Simulation summary

vdW-DF2 predicts that the (100) surface of Fe2ZnAl [I-4m2] (7.2 Å film) (remark: doubtful: it includes the strain energy of another functional's geometry) has a γ_surf of 1.59 J m-2.

r²SCAN gives the neutral yttrium self-interstitial (Y_i) in Y6SbTe3S2 [C2/m] (36 atoms per supercell) a largest displacement magnitude among host-lattice atoms of 1.343 angstrom.

PET-OMat-S (machine-learned potential) predicts that neutral antisite lanthanum on the platinum sublattice (LaPt) (site 2 of 3) in La2Pt4Zn3Al [P-4m2] (30-atom supercell, referenced to the pure elements) has a defect formation enthalpy ΔHf of 1.93 eV.

LDA gives the (1 1 0) surface of Y5Bi4Se [I4/m] (slab thickness = 20.6 Å) a calculated energy gap of 0.00 eV.

r²SCAN gives a calcium atom occupying a magnesium lattice site (CaMg) in wurtzite MgSe (sublattice concentration 1/18) a calculated largest eigenvalue gap in the neighborhood of the Fermi level of 3.327 eV and a calculated energy of the lowest unoccupied state relative to the highest occupied state of 3.327 eV. When undoped MgSe (zincblende, F-43m) is measured, the band gap is 4.0 eV.

HSE06 predicts that the (0 0 1) surface of V2MoO6 [P42/mnm] (slab thickness = 8.2 Å) has an electron work function of 4.22 eV.

r²SCAN predicts that an iron atom occupying a silicon lattice site (FeSi) in Ir2Si [Pnma] (sublattice concentration 1/8) has a mean density of states in a window of roughly ±0.4 eV centred on EF of 0.468 states/eV per atom, a spin polarization P close to the Fermi level of 5.64 %, a cell spin magnetic moment of 4.351 μ_B and a maximum spin magnetic moment on a single atom of 3.318 μ_B.

PBEsol predicts that the (0 0 1) surface of TlI3 [Pnma] (slab thickness = 9.6 Å) has a valence band maximum below the vacuum level of 6.11 eV.

HSE12s predicts that YHf4Co5 [P4/mmm] has a magnetic moment per atom of 0.45 μ_B/atom.

PBEsol+DMFT gives a cobalt atom occupying a vanadium lattice site (Co_V) (12-fold site) in LaVOSe2 [C2/m] (sublattice concentration 1/6) a largest long-lived d-shell local moment in the paramagnetic state of 2.428 μ_B and a largest instantaneous d-electron local moment of 2.515 μ_B.

LAK predicts that Se substituting for S in rock-salt ScS [Fm-3m] (12.5% Se) has a mean density of states in a window of roughly ±0.4 eV centred on EF of 0.492 states/eV per atom.

TM gives KBaHgSb [F-43m] a calculated energy gap of 0.91 eV.